Task: estimate the r2SCAN result for TaW6 (I4/mmm).
Answer: formation enthalpy -0.06 eV/atom

Q: What does r2SCAN+rVV10 give for neutral Cu(i) in trigonal MgS3Sr2 (P-3m1) (24-atom host supercell, chemical potentials taken from the elemental phases)?
A: The formation energy is 3.17 eV.

Task: estimate the r2SCAN+D3(BJ)-ATM result for InAl4P5 (I-4).
Answer: formation enthalpy -0.66 eV/atom

Task: estimate the PBEsol result for rhombohedral tungsten diboride (WB2) (R-3m).
Answer: density of states within about 0.2 eV of the Fermi energy 0.130 states/eV per atom

Task: estimate the r2SCAN result for the (001) surface of Ba2SnTe3 (C2/c) (13.6 Å film).
Answer: conduction band minimum below the vacuum level 2.10 eV

Task: estimate the r2SCAN result for monoclinic Br2CaH2O2Pb (010) (Cm) (film 9.7 angstroms in thickness).
Answer: conduction band minimum below the vacuum level 2.50 eV

Q: What does MACE-MPA-0 (machine-learned potential) give for hexagonal MoN2Zn (P6_3/mmc)?
A: The formation enthalpy is -0.15 eV/atom.

Task: estimate the HISS result for the (110) surface of HoPO4 (I41/amd) (4.9 Å film).
Answer: largest local spin magnetic moment μ_spin 3.946 μ_B

Q: What does r2SCAN give for Zr(Y) in cubic F6GaY (Fm-3m) (substituted fraction x = 1/8)?
A: The total spin moment per cell is 1 μ_B and the largest local spin magnetic moment μ_spin is 0.569 μ_B.

Task: estimate the r2SCAN result for orthorhombic MgO10V4 (Amm2).
Answer: density of states within about 0.4 eV of the Fermi energy 0.191 states/eV per atom, spin polarization near the Fermi level 94.33 % and largest local spin magnetic moment μ_spin 0.663 μ_B

Q: What does TASK give for the (100) surface of SrIr2Si2 (I4/mmm) (8.2 Å film)?
A: The density of states within about 0.2 eV of the Fermi energy is 0.286 states/eV per atom.

Task: estimate the WC result for tetragonal MgPb4S4Se (I4/m) (remark: doubtful: it includes the strain energy of another functional's geometry).
Answer: mixing enthalpy with respect to I4 Pb4MgS5 and I4 Pb4MgSe5 3.262 meV/atom